crystal  symmetry  method  result
Mn9Cu3Ga4  P4/mmm  r2SCAN meta-GGA  atomic volume 14 A^3/atom
CuMoO3  P21/m  r2SCAN meta-GGA  computed band gap 0.0 eV